Simulation summary

r²SCAN+rVV10 with HSE06 band edges run on hafnium(101̄1) deposited on cadmium diarsenide (110) (remark: this method failed a lab check: a barrier's change between two metals on one substrate) finished: n-SBH = 0.17 eV, p-SBH = 0.74 eV
r²SCAN+rVV10 with HSE06 band edges run on sodium fluoride (001)–Cu₃Au(111) interface finished: n-SBH = 4.16 eV
r²SCAN+rVV10 with HSE06 band edges run on calcium(110) deposited on monoclinic alumina(100) (remark: this method failed a lab check: a barrier's change between two metals on one substrate) finished: n-SBH = 1.04 eV, p-SBH = 5.60 eV
r²SCAN with HSE06 band edges run on Zr₃Si₂/silicon(111) Schottky junction, with P segregated at the interface (remark: this method failed its lab check) finished: n-SBH = 0.35 eV, p-SBH = 0.77 eV
r²SCAN with HSE06 band edges run on nickel disilicide/germanium(110) Schottky junction finished: n-SBH = 0.48 eV, p-SBH = 0.17 eV
r²SCAN with HSE06 band edges run on La2Sb on ZnO(10-10) (remark: this method failed its lab check) finished: n-SBH = -0.30 eV, p-SBH = 2.80 eV
r²SCAN+rVV10 with HSE06 band edges run on titanium monoboride (101) deposited on magnesium silicide (111) (remark: this method failed a lab check: a barrier's change between two metals on one substrate) finished: n-SBH = -0.07 eV, p-SBH = 0.61 eV
r²SCAN with HSE06 band edges run on ScNi on AlN(000-1) (remark: this method failed its lab check) finished: n-SBH = 1.51 eV, p-SBH = 4.09 eV
r²SCAN with HSE06 band edges run on zirconium carbide/gallium nitride (101̄0) Schottky junction (remark: this method failed its lab check) finished: n-SBH = 0.90 eV, p-SBH = 2.26 eV
r²SCAN with HSE06 band edges run on cobalt monosilicide/silicon(100) Schottky junction, with Te segregated at the interface (remark: this method failed its lab check) finished: n-SBH = 0.26 eV, p-SBH = 0.86 eV
r²SCAN+rVV10 with HSE06 band edges run on bcc tungsten(111) deposited on Ba₄Sb₂O(001) (remark: this method failed a lab check: a barrier's change between two metals on one substrate) finished: n-SBH = -0.02 eV, p-SBH = 0.98 eV
r²SCAN with HSE06 band edges run on zirconium monosilicide/cadmium selenide (101̄0) Schottky junction (remark: this method failed a lab check: a barrier's change between two contacts on one III–V crystal; this method failed a lab check: a barrier's change between two nitrides or other such compounds on Si or Ge) finished: n-SBH = -0.29 eV, p-SBH = 1.70 eV
r²SCAN with HSE06 band edges run on RhSb/AlGaN₂(0001) Schottky junction (remark: this method failed its lab check) finished: n-SBH = 1.10 eV, p-SBH = 3.09 eV
r²SCAN+rVV10 with HSE06 band edges run on I41/amd WB(001) on F-43m GaAs(110) (remark: this method failed a lab check: a barrier's change between two metals on one substrate) finished: n-SBH = 0.69 eV, p-SBH = 0.61 eV
r²SCAN+rVV10 with HSE06 band edges run on cadmium(101̄0) deposited on copper cadmium germanium selenide (001) (remark: this method failed a lab check: a barrier's change between two metals on one substrate) finished: n-SBH = -0.04 eV, p-SBH = 0.87 eV
r²SCAN+rVV10 with HSE06 band edges run on calcium(100) deposited on AlInN₂(100) [wurtzite (11-20)] (remark: this method failed a lab check: a barrier's change between two metals on one substrate) finished: n-SBH = 1.36 eV, p-SBH = 1.15 eV
r²SCAN with HSE06 band edges run on antimony/O-terminated diamond(100) Schottky junction (remark: this method failed its lab check) finished: n-SBH = 2.67 eV, p-SBH = 2.63 eV
r²SCAN with HSE06 band edges run on TaPt₃/H-terminated diamond(111) Schottky junction (remark: this method failed its lab check) finished: n-SBH = 4.73 eV, p-SBH = 0.57 eV
r²SCAN with HSE06 band edges run on rhodium silicide/silicon(110) Schottky junction, with C segregated at the interface (remark: this method failed its lab check) finished: n-SBH = 0.64 eV, p-SBH = 0.48 eV
r²SCAN with hybrid band edges run on amorphous Hf0.6Si0.4O2 on GaN (remark: a learned potential made the glass; this method failed a lab check: barrier for electrons) finished: electron injection barrier = 2.906 eV
r²SCAN+rVV10 with HSE06 band edges run on V₃S(100) deposited on cubic gallium nitride (110) (remark: this method failed a lab check: a barrier's change between two metals on one substrate) finished: n-SBH = 0.40 eV, p-SBH = 2.60 eV
r²SCAN+rVV10 with HSE06 band edges run on aluminum nitride (112̄0)–copper(001) interface finished: n-SBH = 2.89 eV
r²SCAN with HSE06 band edges run on PdCu/AlGaAs₂(001) Schottky junction (remark: this method failed its lab check) finished: n-SBH = 0.93 eV, p-SBH = 0.81 eV
DFT (r2SCAN) run on C_As at the Au(001)/GaAs(001) interface, areal density 1.56 × 10¹⁴ cm⁻² (remark: an idealized interface; this method failed its lab check on Si and Ge) finished: electron Schottky barrier height = 0.72 eV, p-type Schottky barrier height = 0.24 eV